First-principles data

| Crystal | System | Method | Remark | Fermi energy, from the orthorhombic Hf0.5Zr0.5O2 VBM, at which charge states +2 and +1 are equally stable [eV] | Fermi energy, from the orthorhombic Hf0.5Zr0.5O2 VBM, at which charge states +1 and 0 are equally stable [eV] |
|---|---|---|---|---|---|
| O vacancy plus S close to the interface between orthorhombic-phase Hf0.5Zr0.5O2(100) and amorphous SiO2 | 0.3 Å into the orthorhombic Hf0.5Zr0.5O2 from interface 1 | HSE | one site in one model; a metastable level; this method missed its lab check | 2.97 | 2.17 |